DFT results

PPd4Si (Fddd), Ge_Si, 1 in 4; LAK; D(E) averaged from about 0.4 eV below to about 0.4 eV above EF: 0.523 states/eV per atom
VW3CN3 (P3m1), neutral C vacancy, 32-atom cell; GGA-PBEsol; D(E) averaged from about 0.4 eV below to about 0.4 eV above EF: 0.450 states/eV per atom